Computed values

| Formula | Symmetry | Case | Functional | Result |
|---|---|---|---|---|
| orthorhombic NaNiO₂(100) | Pmmn, orthorhombic | 8.4 Å thick | DFT (r2SCAN) | average nearest-neighbour interatomic distance 1.940 Å; distance between the top and bottom atomic planes of the slab 7.212 Å; shortest interatomic distance 1.740 Å |
| famatinite-type InGa₃N₄(100) | - | 6.9 Å thick | HISS | valence band maximum below the vacuum level 5.84 eV |
| Rh2In2Sn | P4/mbm | Si substituting for Sn, 1 in 6 | DFT (r2SCAN) | density of states N(E) averaged over approximately E_F ± 0.4 eV 0.427 states/eV per atom |
| tetragonal In₂PSb(110) | I4̄2d, tetragonal | 6.6 Å thick | rMS-RPBEl | computed E_gap 0.47 eV |